Benchmark for Ca2UO5 (P21/c)

### Density
| source | value | notes |
|---|---|---|
| DFT (r2SCAN) | 5.67 g/cm³ | calculated |
| DFT (PBEsol) | 5.76 g/cm³ | calculated |
| HSEsol | 5.83 g/cm³ | calculated |
| measured | 5.55 g/cm³ | 294.65 K |